| Crystal | Case | Functional | Remark | Result |
|---|---|---|---|---|
| clean 2×1-reconstructed Si(001) surface containing rebonded SB steps | reaction AsH2C(CH3)3(g) → AsHC(CH3)3* + H* (dissociative adsorption) at the two atoms of the upper terrace's last dimer (bare Si and bare Si), periodic surface cell, 4.73 nm² | RPBE//r2SCAN+rVV10 | r2SCAN+rVV10 missed its lab check on barriers; a bare dimer is flat rather than buckled in some state; a structure isn't fully relaxed; the steps were kept buckled, though a level form with spins is lower in some methods | reverse barrier 1.43 eV |
| SiO$_{2}$(101) surface in the α-cristobalite phase with a silanol number of 4.9 OH/nm² (single silanols) | etch step (*O)3Si(SH) + HCl(g) → (*O)3SiCl + H2S(g) (HCl replacing SH), supercell cross-section 1.63 nm² | HSE06-D3(BJ)//r2SCAN+rVV10 with a ωB97M-V cluster correction | r2SCAN+rVV10 missed its lab check on barriers; a higher saddle may lie on the way; a lower path may exist; the saddle covers only a later part of the step; the saddle covers only part of the step | reverse barrier (from the adsorbed products) 1.65 eV |